First-principles data

Ca₃Mg₃Zn₂ in P-62m
functional: r2SCAN
Mg quadrupolar coupling magnitude: 7.04 MHz
highest zero-field quadrupole resonance frequency of the Mg nuclei: 2.05 MHz
EFG Vzz (Zn): 2.79 ×10²¹ V/m²
asymmetry parameter of the electric field gradient at Zn: 0.00
Zn quadrupolar coupling magnitude: 8.23 MHz
highest zero-field quadrupole resonance frequency of the Zn nuclei: 2.47 MHz

CaB₂TeO₆ in R-3
functional: r2SCAN
O quadrupolar coupling magnitude: 4.40 MHz
highest zero-field quadrupole resonance frequency of the O nuclei: 1.17 MHz

SrMgBiF in P4/nmm
functional: r²SCAN+rVV10
Mg quadrupolar coupling magnitude: 0.122 MHz
highest zero-field quadrupole resonance frequency of the Mg nuclei: 0.037 MHz
EFG Vzz (Bi): 8.00 ×10²¹ V/m²
asymmetry parameter of the electric field gradient at Bi: 0.00
Bi quadrupolar coupling magnitude: 81.6 MHz
highest zero-field quadrupole resonance frequency of the Bi nuclei: 13.6 MHz

Ba₂Rh₅Ga₄ in Fmmm
functional: r2SCAN
Ga quadrupolar coupling magnitude: 36.7 MHz
highest zero-field quadrupole resonance frequency of the Ga nuclei: 19.9 MHz

Sr₂Pd₃BiSb₄ in P-4m2
functional: r²SCAN+rVV10
Bi quadrupolar coupling magnitude: 182 MHz
highest zero-field quadrupole resonance frequency of the Bi nuclei: 30.3 MHz

Cs₃Ce₃MnS₈ in R-3m
functional: r²SCAN+rVV10
Mn quadrupolar coupling magnitude: 10.8 MHz
highest zero-field quadrupole resonance frequency of the Mn nuclei: 3.23 MHz

HfZrCuZn in P4mm
functional: r2SCAN
Zr quadrupolar coupling magnitude: 6.44 MHz
highest zero-field quadrupole resonance frequency of the Zr nuclei: 1.88 MHz
EFG Vzz (Cu): -1.08 ×10²¹ V/m²
asymmetry parameter of the electric field gradient at Cu: 0.01
Cu quadrupolar coupling magnitude: 5.75 MHz
highest zero-field quadrupole resonance frequency of the Cu nuclei: 2.87 MHz

NaNbB₄ in P6/mmm
functional: r2SCAN
Nb quadrupolar coupling magnitude: 36.2 MHz
highest zero-field quadrupole resonance frequency of the Nb nuclei: 6.04 MHz
EFG Vzz (B): 0.95 ×10²¹ V/m²
asymmetry parameter of the electric field gradient at B: 0.00
B quadrupolar coupling magnitude: 0.933 MHz
highest zero-field quadrupole resonance frequency of the B nuclei: 0.467 MHz